DFT results

MoFe4Pt [No. 216], neutral vacancy on the Mo sublattice (VMo), simulation box of 24 atoms
functional: PBEsol+DMFT
largest local d moment surviving at long times in the paramagnet: 1.718 Bohr magnetons
max. d-shell μ_inst: 2.337 Bohr magnetons

Zr3Au2Zn4, (001) surface slab, ~14 Å thick ({10-11} of the parent hexagonal lattice), outermost Zn replaced by Cu
functional: HSE06
D(E) averaged from about 0.2 eV below to about 0.2 eV above EF: 0.494 states/eV per atom